Calculated properties

When a neutral Ga vacancy in YRu2Ga2B in P4/mmm (24-atom cell, from the pure elements) is calculated with OFR2 (remark: doubtful: it includes the strain energy of another functional's geometry), the formation energy is 2.51 eV.
When a neutral scandium vacancy (site 1 of 2) in discandium trisulfide in C2/c, No. 15 (30-atom cell, Sc-rich) is calculated with GGA-PBEsol (remark: doubtful), the formation energy is 8.41 eV.
We ran GGA-PBEsol on a neutral aluminum vacancy in La₅Ru₃Al₂ in I2₁3, No. 199 (40-atom cell, from the pure elements) and found that its formation energy is 1.87 eV.
We ran rev-vdW-DF2 on a neutral S vacancy (next to 2 Ta and 1 Zr) in a sheet of Zr2TaS6 (27-atom cell, from the pure elements) (remark: doubtful: it includes the strain energy of another functional's geometry) and found that its formation energy is 2.78 eV.
We ran SevenNet-l3i5 (machine-learned potential) on a neutral bismuth interstitial in elpasolite caesium sodium bismuth chloride (30-atom cell, from the pure elements) and found that its formation energy is 2.17 eV.
We ran GGA-PBEsol on neutral interstitial hydrogen in Hf₄InN₃ in P6₃/mmc, No. 194 (48-atom cell, from the pure elements) and found that its formation energy is 0.10 eV.
When a neutral tin vacancy (site 2 of 2) in Ba₂Sn₃S₈ in C2/m, No. 12 (26-atom cell, from the pure elements) is calculated with r²SCAN, the formation energy is 2.47 eV.
When a neutral selenium interstitial in Hf₄TiS₄Se₆ in P3m1, No. 156 (45-atom cell, from the pure elements) is calculated with mBEEF (remark: doubtful: it includes the strain energy of another functional's geometry), the formation energy is 2.23 eV.